{"formula": "ScN", "sg": "Fm-3m", "case": "under uniaxial tension along [100], all other stress components relaxed", "xc": "r2SCAN", "remark": "past the first instability in r2SCAN; on a coarse k-mesh that may miss the band edges", "band gap at the r2SCAN maximum stress [eV]": 0.49}
{"formula": "Al2O3", "sg": "R-3c", "case": "(01-12) cleavage through a layer of interstitial H, corundum structure, 4.1 H/nm² (1 per primitive surface cell), charge-neutral cell, cleaved between atomic planes spaced 1.35 Å apart, both surfaces O-terminated", "xc": "r2SCAN", "remark": "on a k-mesh that may miss the band edges", "calculated band gap at a rigid opening of 0.25 Å [eV]": 2.81, "calculated band gap at a rigid opening of 0.39 Å [eV]": 2.68, "calculated band gap at a rigid opening of 0.45 Å [eV]": 2.61, "calculated band gap at a rigid opening of 0.65 Å [eV]": 2.42, "calculated band gap at a rigid opening of 0.9 Å [eV]": 2.21, "calculated band gap at a rigid opening of 1.4 Å [eV]": 1.98}